intermetallic V7Ni in #139
functional: DFT (r2SCAN)
bulk modulus −V(∂P/∂V): 191 GPa

FrBi(SeO4)2 in #148
functional: DFT (r2SCAN)
mean Fr Bader volume: 42.1 Å^3
mean Bi Bader volume: 17.9 Å^3
mean Se Bader volume: 8.7 Å^3
mean O Bader volume: 18.1 Å^3

TaCoSi in P21/m
functional: DFT (r2SCAN)
Ta 5d projected DOS at the Fermi level (states/eV per Ta atom): 0.43
Co 3d projected DOS at the Fermi level (states/eV per Co atom): 0.45
Si 3p projected DOS at the Fermi level (states/eV per Si atom): 0.054

barium copper scandium selenide BaCuScSe3 in #63
functional: DFT (r2SCAN)
electron m* (∥ a): 0.39 mₑ
electron effective mass along the b axis: 1.2 mₑ
effective electron mass in the c direction: 1.2 mₑ

lithium iron oxide Li8Fe4O11 in #1
functional: r²SCAN+U
ΔE to next VB (same spin): 0.04 eV

zirconium ruthenium carbide ZrRuC in #189
functional: DFT (r2SCAN)
colour parameter L*: 77
CIE 1976 a* coordinate: -3
yellowness (b*): 1
CIELAB chroma: 3

lead manganese oxide Pb2Mn2O5 in #62
functional: r²SCAN+U
electron effective mass m*: 0.78 mₑ

intermetallic Mg8PtIn2 in #71
functional: DFT (r2SCAN)
remark: metallic, and in good metals electrons carry most of the heat
K/μ: 1.93
v_l: 4.31 km/s
shear-wave speed c_s: 2.39 km/s
v_m: 2.66 km/s
Θ_D: 286 K
minimum lattice thermal conductivity κ_min: 0.66 W/m·K